Calculations on ThCePoO6 (Cm) with r²SCAN yield a formation energy per atom of -2.96 eV/atom.